{"formula": "Cu3Sn(001)/GaAs(100) stack", "xc": "r²SCAN+rVV10 with HSE06 band edges", "remark": "this method failed a lab check: a barrier's change between two metals on one substrate", "electron barrier [eV]": 0.759, "hole barrier [eV]": 0.547}
{"formula": "Pnnm OsP2(001) on Pnma LaYO3(110)", "xc": "r²SCAN+rVV10 with HSE06 band edges", "valence offset (film less substrate) [eV]": 2.28, "conduction offset (film less substrate) [eV]": -2.70}
{"formula": "hexagonal ZrO", "sg": "P-62m, #189", "xc": "DFT-r2SCAN", "net magnetic moment [μB/atom]": 0.00}
{"formula": "BiAl0.5Lu0.5O3/KNbO3 heterojunction, coherently strained to (001)-oriented K0.5Na0.5SbO3", "xc": "a dielectric-dependent hybrid with spin–orbit coupling", "hole barrier from the first layer into the second [eV]": 0.426, "theoretical first layer's gap [eV]": 3.41, "theoretical second layer's gap [eV]": 2.99}